Simulation summary

ZnCuRhSr in R3m
functional: r2SCAN meta-GGA
ΔH_f: -0.31 eV/atom

NbCeTlO5 in C2/c
functional: r2SCAN meta-GGA
ΔH_f: -2.75 eV/atom

Ta4RhSi in P4/mcc
functional: r2SCAN meta-GGA
ΔH_f: -0.42 eV/atom

Sn3Zr5Si in P63/mcm
functional: r2SCAN meta-GGA
ΔH_f: -0.77 eV/atom